DFT results

| formula | symmetry | case | functional | calculated bandgap energy [eV] | measured |
|---|---|---|---|---|---|
| C | Fd3̄m | under biaxial strain of -1% in the (001) plane | HSE06+D4 | 5.15 | unstrained C (diamond, Fd-3m): band gap = 5.5 eV (bulk) |
| SnSe | - | 2D form, constrained to the GeSe lattice | LDA | 0.85 | - |